Calculated properties

Within LDA, Cd2S3Se3Zn4 (space group P3m1) (ε_biax = -0.5% in the (10-10) plane) is found to have an energy relative to the unstrained cell of 0.486 meV/atom and a mean in-plane stress, positive in tension of -0.596 GPa. Rb3BAs2 (space group C2/c) (+1.8% shear strain between [001] and [010]) was studied in PBEsol, where its energy relative to the unstrained cell equals 0.245 meV/atom and its shear stress equals 0.130 GPa. BaK2Mo2O8 (space group R-3m) (ε_[1-100] = +2%, uniaxial) was studied in MACE-MPA-0+D3(BJ) (machine-learned potential), where its energy relative to the unstrained cell equals 0.662 meV/atom and its uniaxial stress, positive in tension equals 0.593 GPa. gamma-CsPbI3 (space group Pnma) (-2.4% uniaxial strain along [100], other dimensions held) was studied in PBEsol, where its energy relative to the unstrained cell equals 1.439 meV/atom and its uniaxial stress, positive in tension equals -0.465 GPa. Within PBEsol, ordered BeS0.2Te0.8 (space group R3m) (ε_biax = -1% in the (10-10) plane) is found to have an energy relative to the unstrained cell of 1.836 meV/atom and a mean in-plane stress, positive in tension of -1.460 GPa. Within PBEsol, Mg3NSb (space group Pm-3m) (+1.6% biaxial strain in the (001) plane, other dimensions held) is found to have an energy relative to the unstrained cell of 4.914 meV/atom and a mean in-plane stress, positive in tension of 2.930 GPa. Within rigid-ion Morse (force field), quartz (O2Si) (space group P3221) (+6.75% shear, axes [1-100] and [0001]) is found to have an energy relative to the unstrained cell of 9.453 meV/atom and a shear stress of 3.613 GPa. Bi2Cl2STe (space group P3m1) (ε_[0001] = +2%, uniaxial) was studied in rVV10, where its energy relative to the unstrained cell equals 0.774 meV/atom and its uniaxial stress, positive in tension equals 0.393 GPa. Within r2SCAN+D3(BJ)-ATM, BiIZn (space group Cmcm) (ε_[001] = +0.8%, uniaxial) is found to have an energy relative to the unstrained cell of 0.283 meV/atom and a uniaxial stress, positive in tension of 0.308 GPa. Within r²SCAN, ordered Mg0.25Zn0.75Te (space group P-43m) (ε_biax = +1.5% in the (110) plane) is found to have an energy relative to the unstrained cell of 3.585 meV/atom and a mean in-plane stress, positive in tension of 1.267 GPa. cubic Na3Sb (space group Fm-3m) (ε_[001] = +0.5%, uniaxial) was studied in TPSS, where its energy relative to the unstrained cell equals 0.024 meV/atom and its uniaxial stress, positive in tension equals 0.053 GPa. Within PET-MAD-S 1.6 (machine-learned potential), AlSe3TeTlZn (space group P1) (ε_biax = -0.5% in the (001) plane) is found to have an energy relative to the unstrained cell of 0.281 meV/atom and a mean in-plane stress, positive in tension of -0.316 GPa. As2Cd (space group I4122) (ε_[110] = -1.6%, uniaxial) was studied in PET-OMat-S (machine-learned potential), where its energy relative to the unstrained cell equals 0.976 meV/atom and its uniaxial stress, positive in tension equals -0.735 GPa. GeSi2 (space group I-4m2) (-2% biaxial strain in the (001) plane) was studied in r²SCAN, where its energy relative to the unstrained cell equals 9.507 meV/atom and its mean in-plane stress, positive in tension equals -3.678 GPa. Within LDA, AlBiO3 (space group C2/m) (ε_biax = +1% in the (001) plane) is found to have an energy relative to the unstrained cell of 1.218 meV/atom and a mean in-plane stress, positive in tension of 1.631 GPa. R-Nb2O5 (space group C2/m) (+2% [010] uniaxial strain, lateral dimensions fixed) was studied in PBEsol, where its energy relative to the unstrained cell equals 5.189 meV/atom and its uniaxial stress, positive in tension equals 5.919 GPa.